RPBE//rev-vdW-DF2 predicts that H loss from CHCHCHCHCH* to give CHCHCCHCH* and H* on Si-terminated C49-TiSi2(021) (a axis shortest, b axis longest) (remark: not checked against measurements) has a ΔE of reaction with adsorbates at infinite separation of -0.84 eV.

optB88-vdW//rev-vdW-DF2 gives cyclo[CH(CH2CH3)CH2CH2CH2CH2]* → cyclo[C(CH2CH3)CH2CH2CH2CH2]* + H* on Ru(10-15) (remark: not checked against measurements) a ΔE of reaction with adsorbates at infinite separation of -0.28 eV.

r2SCAN+rVV10 predicts that the reaction Ru(tmm)(CO)3 → Ru(tmm)(CO)2* + CO (Ru(tmm)(CO)3 = tricarbonyl(trimethylenemethane)ruthenium) at a full inhibitor layer of acetic acid (bound by AcOH + NH2* → C2H3O2* + NH3; 4.3 per nm²) on amorphous Si3N4 with 4.3 NH2 and 4.3 NH per nm² (1.16 nm² cell) (remark: not checked against measurements; its edge-sharing tetrahedra may be unusually reactive; one patch of a glass that a learned potential made; the slab has a lower form) has a reaction energy including product desorption, relative to the separated reactants of 1.38 eV.

RPBE//rev-vdW-DF2 gives the bond-breaking step that turns adsorbed NH2 into adsorbed NH plus hydrogen adatom on Hf/N-terminated HfN(100) (remark: not checked against measurements; the program warned about an electronic state) a ΔE of reaction with adsorbates at infinite separation of 0.33 eV.

r2SCAN+rVV10//rev-vdW-DF2 gives the elementary step Mo(cyclo[CCHCHCHCHCH])(C6H6)(ads) → Mo(C6H6)(ads) + cyclo[CCHCHCHCHCH](ads) on the Mo(321) surface (remark: this method puts whole depositions too far uphill) a ΔE of reaction with adsorbates at infinite separation of -0.20 eV.

rev-vdW-DF2//r2SCAN+rVV10 gives the reaction RuO4 → RuO4* (between the inhibitors) at a full inhibitor layer of butanoic acid (bound by nPrCOOH → C4H7O2* + ½ H2; 6.1 per nm²) on bare Cu(111) (1.48 nm² cell) (remark: not checked against measurements; the inhibitors move aside, over an unknown barrier) a reaction energy to the adsorbed products, relative to the separated reactants of -0.98 eV.

rev-vdW-DF2 gives HCOOH* → COOH* + H* on Ir(211) (remark: not checked against measurements) a ΔE of reaction with adsorbates at infinite separation of -1.01 eV.

r2SCAN+rVV10//rev-vdW-DF2 predicts that the RuI2* ⟶ RuI* + I* dissociation on the mixed Ru/Si-terminated (110) facet of RuSi (CsCl type) (remark: this method puts whole depositions too far uphill) has a ΔE of reaction with adsorbates at infinite separation of 0.43 eV.

r2SCAN+rVV10//rev-vdW-DF2 predicts that the reaction Ni(EtCp)2* + H* → Ni(EtCp)* + EtCpH* on Al/Ni-terminated NiAl(110) (EtCpH: 1-ethylcyclopentadiene) (remark: this method puts whole depositions too far uphill) has a ΔE of reaction with adsorbates at infinite separation of -1.28 eV.

r2SCAN+rVV10//rev-vdW-DF2 predicts that the reaction NbBr4* → NbBr3* + Br* on Si-terminated NbSi2(10-12) (remark: this method puts whole depositions too far uphill; the surface itself rearranges) has a ΔE of reaction with adsorbates at infinite separation of -0.83 eV.

r2SCAN+rVV10 gives the etch step *CoCl + *Cl → CoCl2(g) (the Co is an adatom, and takes Cl from the terrace) on Co(0001) with 7.1×10¹⁴ Cl/cm² on its terrace (0.84 nm² slab cell) (remark: not checked against measurements; the open-shell product is less sure) an energy change of reaction through to fully separated products of 2.36 eV and an energy cost of releasing the gaseous product from its lowest adsorbed form found of 2.50 eV.

RPBE//rev-vdW-DF2 gives PF2O* → PFO* + F* on Rh(211) (remark: not checked against measurements) a ΔE of reaction with adsorbates at infinite separation of -0.01 eV.

RPBE//r2SCAN+rVV10 gives the reaction Si(nPr)(OMe)3 → C6H15O3Si* + H* (by C-H scission, with the H going to the surface's N; Si(nPr)(OMe)3 = trimethoxy(propyl)silane) on bare TiN(100) (1.16 nm² cell) (remark: not checked against measurements) a reaction energy to the adsorbed products, relative to the separated reactants of 2.09 eV.

optB88-vdW//r2SCAN+rVV10 gives the reaction O-H* + Mo(PhEt)2 → O-Mo(PhEt)(PhEt·H)* (Mo(PhEt)2 = bis(ethylbenzene)molybdenum) on SiOCH, modeled as methylated amorphous SiO2 with 2.8 Si-CH3 and 1.4 OH per nm² (in-plane cell area 1.45 nm²) (remark: not checked against measurements; one patch of a glass that a learned potential made; the slab may have a lower form) a reaction energy to the adsorbed products, relative to the separated reactants of -0.89 eV.

r2SCAN+rVV10 predicts that the reaction Si-H + HCl → Si-Cl + H2 of one molecule with one Si-H bond in hydrogenated amorphous silicon carbonitride (a-SiCN:H, 39 at.% H, Si36N22C28H54 cell) (one representative site: d(Si–H) = 1.5 Å, attacked Si neighbors 1 H + 1 N + 2 C, leaving H neighbors 1 Si) (remark: this method missed its lab check on reaction energies; the glass is a bond-switching model) has a ΔE_rxn (vs. free molecule + empty glass, by-product removed to the gas phase, negative = favourable) of -1.07 eV.

optB88-vdW//rev-vdW-DF2 predicts that the dissociation step Co(CO)3(a) → Co(CO)2(a) + CO(a) on the Si-terminated CoSi2(111) slab with extra Si preadsorbed at an areal density of 16.1 nm⁻² (slab cell with a surface area of 1.12 nm²) (remark: this method puts whole depositions too far uphill) has a ΔE of reaction with adsorbates at infinite separation of -0.03 eV.